Calculated properties

| formula | space group | functional | bulk modulus K [GPa] | lab value |
|---|---|---|---|---|
| Pb2HfTiO6 | P4mm, No. 99 | PBEsol | 130 | - |
| ZrO2 | P4_2/nmc, No. 137 | PET-OMat-S (machine-learned potential) | 169 | ZrO2 (ZrO2 type, 7-coordinated, P21/c): bulk modulus 210 GPa |
| Al2O3 | R-3, No. 148 | PBE | 188 | Al2O3 (R-3c): bulk modulus 250 GPa (ceramic, hot-pressed, density 3.92 g/cm3, ultrasonic velocity) |
| Zr2Ge2SeS | P4mm, No. 99 | PET-OMAD-S (machine-learned potential) | 115 | - |
| Fe3IrPt3Ni | P2/m, No. 10 | MACE-MPA-0 (machine-learned potential) | 225 | - |
| Ag3Na5O4 | I4/mmm, No. 139 | MACE-MPA-0 (machine-learned potential) | 41 | - |
| Ga2AlP3 | Imm2 | PET-OMat-S (machine-learned potential) | 77 | - |
| ZrNb2CN2 | P3m1, No. 156 | PET-OMAD-S (machine-learned potential) | 266 | - |